Computed values

PdCo [P-6m2, no. 187]; DFT (PBE); formation energy 0.1 eV per atom